{"compound": "Zr4CuAs", "space_group": "P4/mcc", "system": "(101) surface, 6.2 Å film", "method": "HSE", "remark": "doubtful: it includes the strain energy of another functional's geometry", "E_surf [J/m^2]": 1.75}
{"compound": "SrAs", "space_group": "P-6m2", "method": "AM05", "calculated HOMO-LUMO energy gap ΔEHL [eV]": 0.000}